DFT results

1. MnRh₃Zn₄ [P4/mmm]: r2SCAN meta-GGA L* value 78, a* value 1, color parameter b* 1, chroma in the CIE L*a*b* colour space 1
2. CaHfCl6 [P-31c]: r2SCAN+rVV10 mean atoms-in-molecules (AIM) basin volume for Ca 13.1 Å³, mean atoms-in-molecules (AIM) basin volume for Hf 11.4 Å³, mean atoms-in-molecules (AIM) basin volume for Cl 32.7 Å³
3. BiGaIn₅ [P4/mmm]: r2SCAN meta-GGA total DOS at the Fermi energy calculated with SOC 0.51 per eV per atom
4. Au₂Pd₆Pt [C2/m]: r2SCAN meta-GGA mean atoms-in-molecules (AIM) basin volume for Pd 14.8 Å³, mean atoms-in-molecules (AIM) basin volume for Pt 17.0 Å³, mean atoms-in-molecules (AIM) basin volume for Au 17.1 Å³
5. AgAu₂La [Pmmn]: r2SCAN meta-GGA real permittivity ε′ at 633 nm -5.9, imaginary part of the dielectric function at 633 nm 17
6. CoNi₂V [P4/mmm]: r2SCAN meta-GGA density of states at the Fermi level 0.60 per eV per atom
7. RbK3F4 [Cmmm]: r2SCAN meta-GGA mean atoms-in-molecules (AIM) basin volume for Rb 25.2 Å³, mean atoms-in-molecules (AIM) basin volume for K 19.9 Å³, mean atoms-in-molecules (AIM) basin volume for F 18.2 Å³
8. Al₇Sc [Fm3̄m]: r2SCAN meta-GGA compression modulus 90 GPa
9. S₆Se₃Ta₂ [P1̄]: r2SCAN + SOC spin-splitting energy ΔE (VB) 0.00 meV, spin-splitting parameter α of the valence band 0.00 eV Å, CB spin splitting 0.00 meV, spin-splitting strength α in the conduction band 0.00 eV Å
10. ordered SrAu₂In₁.₅Al₀.₅ [P4̄m2]: r2SCAN meta-GGA real permittivity ε′ at 633 nm -13, imaginary part of the dielectric function at 633 nm 20
11. Sc3Pt2Ga9 [Immm]: r2SCAN meta-GGA ε_2^inter(3 eV) 19, ε_2^inter(5 eV) 8.4
12. S₄SnZr [Pmn2₁]: r2SCAN+rVV10 G-modulus 20.1 GPa, Young's modulus (Y) 50.5 GPa, Poisson ratio 0.26, ρ 4.02 g/cc, bulk modulus of elasticity 26.4 GPa, A_U 5.0
13. As₂Se₃ [P3̄m1]: r2SCAN+rVV10 shifted to the HSE06 gap calculated E_onset − E_g 0.16 eV, threshold energy for direct absorption of 10 per micrometer 1.32 eV, α_direct at λ = 589 nm 49 per μm, ideal PCE at 0.5 μm absorber thickness (direct transitions only) 26.1 %
14. AlCa₂Ge₃Ir₄ [P4̄m2]: r2SCAN meta-GGA unscreened plasma frequency 3.97 eV, Fermi-surface rms average of v_F 5.30 ×10⁵ m/s, ρ_0λ product 17.2 ×10⁻¹⁶ Ω m², min. plasma freq. 2.93 eV, largest principal plasma frequency 4.40 eV, ρλ product along the best axis 14.1 ×10⁻¹⁶ Ω m²
15. In₂Ni₂RhSc₅ [P4/mbm]: r2SCAN meta-GGA ε_2^inter(0.5 eV) 83, ε_2^inter(0.75 eV) 51, ε_2^inter(1 eV) 41, ε_2^inter(1.25 eV) 32, ε_2^inter(1.5 eV) 22, ε_2^inter(2 eV) 16
16. Sr3Au3Al [C2/m]: r2SCAN meta-GGA Sr 4d PDOS at E_F (states/eV/Sr atom) 0.64, Au 5d PDOS at E_F (states/eV/Au atom) 0.067, Al 3p PDOS at E_F (states/eV/Al atom) 0.97
17. Br₆FrNp [R3̄m]: r2SCAN+U electric field gradient (EFG) V_zz at francium nuclei -3.10 ×10²¹ V/m², η of the EFG at Fr 0.44, electric field gradient (EFG) V_zz at bromine nuclei 16.3 ×10²¹ V/m², η of the EFG at Br 0.26, abs(C_Q) for Br 122 MHz, highest Br NQR frequency 61.6 MHz
18. Ba₂CuIr [Amm2]: r2SCAN meta-GGA average Ba Bader charge 1.09 e, average Ir Bader charge -1.57 e, average Cu Bader charge -0.61 e
19. AgSb₆Te₁₀ [R3̄m]: r2SCAN+rVV10 C_abs/V of a small sphere in water (400–700 nm) 7.0 μm²/μm³, C_abs/V of a small sphere in water (700–1350 nm) 1.8 μm²/μm³
20. CaCu2O2 [I41/amd]: r2SCAN meta-GGA abs(C_Q) for Cu 50.7 MHz, highest Cu NQR frequency 26.3 MHz, electric field gradient (EFG) V_zz at oxygen nuclei -2.86 ×10²¹ V/m², η of the EFG at O 0.20, abs(C_Q) for O 1.77 MHz, highest O NQR frequency 0.527 MHz
21. C₈H₁₇ClF₂N₃O₂P [P1̄]: r2SCAN+rVV10 shifted to the HSE06 gap threshold energy for direct absorption of 1 per micrometer 5.35 eV, calculated E_onset − E_g 0.01 eV, threshold energy for direct absorption of 10 per micrometer 6.54 eV, α_direct at λ = 589 nm 0.00 per μm, ideal PCE at 0.5 μm absorber thickness (direct transitions only) 0.0 %
22. O₂SrZn [Pna2₁]: r2SCAN + SOC spin-splitting energy ΔE (VB) 4 meV, CB spin splitting 0.00 meV
23. Ag₄MgSb [C2/m]: r2SCAN meta-GGA C_abs/V of a small sphere in water (400–700 nm) 15 μm²/μm³, C_abs/V of a small sphere in water (700–1350 nm) 2.8 μm²/μm³
24. C10H12BrNO2 [P21]: r2SCAN+rVV10 cell volume per atom 9.6 Å3/atom